At the LDA level, As1 I1 Ni2 (space group P-6m2, hexagonal) shows a Debye temperature derived from elastic moduli of 220.6 K. According to PBE, F2 Lu1 Se2 Y1 (space group R-3m, rhombohedral) has a Debye temperature derived from elastic moduli of 271.8 K. At the PET-OMat-S (machine-learned potential) level, LaCu3Pt2 intermetallic (space group P6/mmm, hexagonal) shows a Debye temperature derived from elastic moduli of 260.5 K. According to PBEsol, AgCuAl intermetallic (space group P3m1, trigonal) has a Debye temperature derived from elastic moduli of 312.9 K. According to PET-OMat-S+D3(BJ) (machine-learned potential), Mg5 Pb1 Se4 Te2 (space group Cm, monoclinic) has a Debye temperature derived from elastic moduli of 167.5 K. According to PBEsol, Cd8 S1 Se3 Te4 (space group P3m1, trigonal) has a Debye temperature derived from elastic moduli of 160.9 K. According to RPBE, In3P2As (space group Imm2) has a Debye temperature derived from elastic moduli of 265.3 K. According to PBE, Al1 C1 N1 W1 (space group P3m1, trigonal) has a Debye temperature derived from elastic moduli of 443.4 K. According to rigid-ion Morse (force field), MgZn3O4 (magnesium zinc oxide) (space group Pm-3m, cubic) has a Debye temperature derived from elastic moduli of 652.8 K. At the MACE-MPA-0 (machine-learned potential) level, Co3Ni2Cu3Al8 intermetallic (space group Pmm2, orthorhombic) shows a Debye temperature derived from elastic moduli of 493.9 K. At the CHGNet 0.3.0 (machine-learned potential) level, AlInP2 (aluminum indium phosphide) (space group P-4m2, tetragonal) shows a Debye temperature derived from elastic moduli of 178.4 K. According to MACE-MPA-0+D3(BJ) (machine-learned potential), Al2InGaO6 (aluminum indium gallium oxide) (space group R3, rhombohedral) has a Debye temperature derived from elastic moduli of 664.5 K. According to PET-OMAD-S (machine-learned potential), MoW2O9 (molybdenum tungsten oxide) (space group P-3m1, trigonal) has a Debye temperature derived from elastic moduli of 614.1 K. According to EAM (force field), Mg3Ag5 intermetallic (space group C222, orthorhombic) (remark: doubtful: it relaxed to a cell whose proportions differ from the given one's by over 8%) has a Debye temperature derived from elastic moduli of 207.7 K. At the MACE-MPA-0 (machine-learned potential) level, ScGa2AlO6 (scandium gallium aluminum oxide) (space group R3, rhombohedral) shows a Debye temperature derived from elastic moduli of 637.1 K. According to MACE-MPA-0 (machine-learned potential), Cd2 Pb2 S1 Se3 (space group I4/mmm, tetragonal) has a Debye temperature derived from elastic moduli of 203.1 K.